Computed values

Compound  Space group  Case  Method  Spread of the adsorption energy of C over BEEF-vdW's ensemble [eV]
orthorhombic NdNiC₂  Amm2, orthorhombic  (111) surface plane  the study of adsorption in BEEF-vdW (on RPBE's structures)  0.12